Computed values

BeZn2SSe2 (space group Imm2, no. 44) by PBEsol → shear sound speed (polycrystalline) 2.792 km/s, θD from the mean sound velocity 344.8 K
CsRbHOCl (space group Cm, no. 8) by PBEsol → shear sound speed (polycrystalline) 1.380 km/s, θD from the mean sound velocity 155.5 K
Pd8SnPb3 (space group Pm) by PET-MAD-S 1.6 (machine-learned potential) → shear sound speed (polycrystalline) 1.270 km/s, θD from the mean sound velocity 164.3 K
Li4ZrTiO6 (space group C2, no. 5) by SevenNet-l3i5 (machine-learned potential) → shear sound speed (polycrystalline) 3.970 km/s, θD from the mean sound velocity 617.1 K